Formula  Space group  Case  Theory  Remark  Result  experiment
CdZn$_3$S$_4$  #156  -  GGA-PBEsol  -  volume 20.5 Å³ per atom  -
PdAuBi$_8$  #21  -  PET-OMat-S (machine-learned potential)  -  volume 29.5 Å³ per atom  -
VCo2NiSi2  Pmc21  +2.4% biaxial strain in the (001) plane, other dimensions held  GGA-PBE  -  magnetic moment 0.36 μB per atom  -
Al$_3$P$_2$As  #44  with the lattice vectors of Ga$_3$P$_2$As  r2SCAN+D3(BJ)  -  hole mass (harmonic mean over directions) 0.365 m_e  -
Ge9SnSi2  Cm  +1.5% uniaxial strain along [010]  GGA-PBEsol  -  volume 23.5 Å³ per atom  -
LuTaO$_4$ (lutetium orthotantalate)  #115  P = 12 GPa  HSE06@PBE  -  calculated band gap 4.45 eV  -
CoSi (cobalt monosilicide)  #62  -  r²SCAN  doubtful: it includes the strain energy of another functional's geometry  formation energy -0.39 eV per atom  CoSi (P213): formation enthalpy -100 kJ/mol (298 K)
W$_3$MoTe$_8$  #25  +3% biaxial strain parallel to (010)  rev-vdW-DF2  -  electron effective mass 0.58 electron masses  -
Co3NiFe4  Im-3m  -  EAM (force field)  -  longitudinal speed of sound in a polycrystal 5.519 km/s; transverse speed of sound in a polycrystal 2.712 km/s; elastic Debye temperature 402.7 K  -
BaSbBr  #69  -  revPBE+D3(BJ)  -  density of states within about 0.2 eV of the Fermi level 0.602 states/eV per atom  -
SrCaTiSnO$_6$  #82  -1.5% biaxial (100) strain at constant perpendicular cell length  rigid-ion Morse (force field)  -  energy relative to the unstrained cell 7.254 meV/atom; mean in-plane stress, positive in tension -6.542 GPa  -
Cu$_5$Cl$_4$Br  #139  -  PBE+D3(BJ)  -  hole mass (harmonic mean over directions) 0.669 m_e  -